Calculated properties

Within r2SCAN+rVV10, non-crystalline Si-Y-Al-O-N (cation ratio Si:Y:Al = 72:23:5, N/(N+O) = 0.72) (remark: a learned potential made the glass) is found to have a mass density of 3.581 g/cm3, a modulus of elasticity in tension of 162 GPa, a ⟨CN_cation⟩ of 4.51, an avg. bond length of 1.939 Å and a formation energy E_f of -1.81 eV/atom. Within r2SCAN+rVV10, non-crystalline B-Y-Si-Al-O-N (cation ratio B:Y:Si:Al = 53:23:19:5, N/(N+O) = 0.43) (remark: a learned potential made the glass) is found to have a mass density of 3.211 g/cm3, a modulus of elasticity in tension of 97.8 GPa, a ⟨CN_cation⟩ of 4.07, an avg. bond length of 1.848 Å and a formation energy E_f of -2.19 eV/atom. non-crystalline As–Te–Se (5 at.% As, 50 at.% Te and 45 at.% Se) was studied in r2SCAN+rVV10 (remark: a learned potential made the glass), where its mass density equals 5.168 g/cm3, its modulus of elasticity in tension equals 17.1 GPa, its mean coordination equals 2.20, its avg. bond length equals 2.612 Å and its formation energy E_f equals 0.0927 eV/atom. non-crystalline Ag–Ge–S (10 at.% Ag, 17 at.% Ge and 73 at.% S) was studied in r2SCAN+rVV10 (remark: a learned potential made the glass), where its mass density equals 3.165 g/cm3, its modulus of elasticity in tension equals 21.3 GPa, its mean coordination equals 2.78, its avg. bond length equals 2.297 Å and its formation energy E_f equals -0.101 eV/atom. Within r2SCAN+rVV10, non-crystalline In–Ge–Te (10 at.% In, 23 at.% Ge and 67 at.% Te) (remark: a learned potential made the glass) is found to have a mass density of 5.538 g/cm3, a modulus of elasticity in tension of 23.8 GPa, a mean coordination of 2.84, an avg. bond length of 2.757 Å and a formation energy E_f of -0.0307 eV/atom. non-crystalline As–Se–S (41 at.% As, 23 at.% Se and 36 at.% S) was studied in r2SCAN+rVV10 (remark: a learned potential made the glass), where its mass density equals 3.662 g/cm3, its modulus of elasticity in tension equals 14.5 GPa, its mean coordination equals 2.42, its avg. bond length equals 2.341 Å and its formation energy E_f equals -0.0549 eV/atom. non-crystalline B-Si-O-N (cation ratio B:Si = 52:48, N/(N+O) = 0.25) was studied in r2SCAN+rVV10 (remark: a learned potential made the glass), where its mass density equals 2.187 g/cm3, its modulus of elasticity in tension equals 70.6 GPa, its ⟨CN_cation⟩ equals 3.44, its avg. bond length equals 1.540 Å and its formation energy E_f equals -2.23 eV/atom. amorphous As20Sb8Te42Se30 was studied in r2SCAN+rVV10 (remark: a learned potential made the glass), where its mass density equals 5.253 g/cm3, its modulus of elasticity in tension equals 18.1 GPa, its mean coordination equals 2.38, its avg. bond length equals 2.636 Å and its formation energy E_f equals 0.0223 eV/atom. Within a learned potential, non-crystalline Ga–Ge–Te–S (13 at.% Ga, 19 at.% Ge, 27.2 at.% Te and 40.8 at.% S) is found to have a mass density of 4.023 g/cm3, a number density (ρN) of 34.29 atoms/nm³ and a mean coordination number ⟨r⟩ of 2.766. a-Fe–Co–B (53 at.% Fe, 17 at.% Co and 30 at.% B) was studied in r²SCAN (remark: a learned potential made the glass), where its mass density equals 7.348 g/cm3, its mean coordination equals 12.1, its avg. bond length equals 2.405 Å and its formation energy E_f equals -0.0296 eV/atom. Within r2SCAN+rVV10, non-crystalline Si0.54La0.2Ti0.2Sr0.06Ox (remark: a learned potential made the glass) is found to have a mass density of 3.733 g/cm3, a modulus of elasticity in tension of 81.4 GPa, a ⟨CN_cation⟩ of 5.16, an avg. bond length of 2.037 Å and a formation energy E_f of -3.24 eV/atom. Within r²SCAN, a-Ni–Ti (62 at.% Ni and 38 at.% Ti) (remark: a learned potential made the glass) is found to have a mass density of 7.159 g/cm3, a mean coordination of 12.3, an avg. bond length of 2.619 Å and a formation energy E_f of -0.319 eV/atom. Within r2SCAN+rVV10, non-crystalline Si-O-N (N/(N+O) = 0.22) (remark: a learned potential made the glass) is found to have a mass density of 2.451 g/cm3, a modulus of elasticity in tension of 104 GPa, a ⟨CN_cation⟩ of 3.99, an avg. bond length of 1.657 Å and a formation energy E_f of -2.45 eV/atom. non-crystalline Hf0.56Lu0.3Ta0.14Ox was studied in r2SCAN+rVV10 (remark: a learned potential made the glass), where its mass density equals 9.107 g/cm3, its modulus of elasticity in tension equals 132 GPa, its ⟨CN_cation⟩ equals 6.23, its avg. bond length equals 2.127 Å and its formation energy E_f equals -3.64 eV/atom. Within r2SCAN+rVV10, non-crystalline Si-Al-O-N (cation ratio Si:Al = 95:5, N/(N+O) = 0.2) (remark: a learned potential made the glass) is found to have a mass density of 2.524 g/cm3, a modulus of elasticity in tension of 107 GPa, a ⟨CN_cation⟩ of 4.01, an avg. bond length of 1.660 Å and a formation energy E_f of -2.52 eV/atom. amorphous Zr51Pb49 oxide was studied in r2SCAN+rVV10 (remark: a learned potential made the glass), where its mass density equals 6.689 g/cm3, its modulus of elasticity in tension equals 55.4 GPa, its ⟨CN_cation⟩ equals 5.22, its avg. bond length equals 2.221 Å and its formation energy E_f equals -2.66 eV/atom. Within r²SCAN, a-Fe–Al–B (57 at.% Fe, 17 at.% Al and 26 at.% B) (remark: a learned potential made the glass) is found to have a mass density of 6.195 g/cm3, a mean coordination of 11.8, an avg. bond length of 2.453 Å and a formation energy E_f of -0.0515 eV/atom.